With r²SCAN, we obtain for GdRe4Si2 (Pnnm) an avg. Bader vol. (Gd) of 15.6 Å³, an avg. Bader vol. (Re) of 17.6 Å³ and an avg. Bader vol. (Si) of 13.2 Å³.
Calculations on NiPd3 (I4/mmm) with r²SCAN yield an avg. Bader vol. (Ni) of 11.1 Å³ and an avg. Bader vol. (Pd) of 15.0 Å³.
With r²SCAN, we obtain for Sr13Al14 (C2/m) an avg. Bader vol. (Sr) of 22.9 Å³ and an avg. Bader vol. (Al) of 36.4 Å³.
With r²SCAN, we obtain for BiTiTeO6 (P-31c) an avg. Bader vol. (Bi) of 18.1 Å³, an avg. Bader vol. (Ti) of 7.1 Å³, an avg. Bader vol. (Te) of 10.6 Å³ and an avg. Bader vol. (O) of 14.1 Å³.